DFT results

C4H12F4O2Te2Pb2 in P-1, at 4.5 GPa by r2SCAN+rVV10 => me* 0.75 m₀
Cr2NbVO8 in P2/m, on the lattice of Ti2NbVO8 by GGA-PBEsol => ⟨dNN⟩ 1.946 Å, Cr-site bond length averaged over the 6 nearest neighbours 1.973 Å
RuCs2F6 in P-3m1 by SevenNet-l3i5 (machine-learned potential) => elastic stiffness constant C44 6.55 GPa, VRH Poisson's ratio 0.326, polycrystalline longitudinal elastic wave velocity vl 2.629 km s⁻¹, transverse elastic wave velocity in the polycrystal 1.335 km s⁻¹, Debye temperature derived from elastic moduli 165.0 K
CdNa2SiSe4 in I-42m by HSE => mean atomic volume 28.1 Å³ per atom
HfNbMn2 in P4/mmm by PBEsol+SOC => magnetic moment per atom 0.09 Bohr magnetons per atom
RuMo2 in I4/mmm by AM05 => near-Fermi-level density of states (DOS, window half-width ≈ 0.2 eV) 1.247 states/eV per atom, average electron speed at the Fermi level 4.094 10⁵ m/s
Sn2BiScCa2O9 in Cmmm by OFR2 => me* 0.60 m₀
TiW2Mo3Co7 in R3m by r²SCAN => D_calc 11.12 g/cm^3, ⟨dNN⟩ 2.477 Å, lattice parameter a 4.734 Å, unit cell dimension c 25.75 Å, Ti-site bond length averaged over the 14 nearest neighbours 2.789 Å